*NH2NH → *NHNH + *H over Ru(10-11) | rev-vdW-DF2 (remark: not checked against measurements) | ΔEr (each adsorbed species calculated separately) -0.69 eV
*MoOI → *MoI + *O over Mo(321) | optB88-vdW//rev-vdW-DF2 (remark: this method puts whole depositions too far uphill) | ΔEr (each adsorbed species calculated separately) 0.06 eV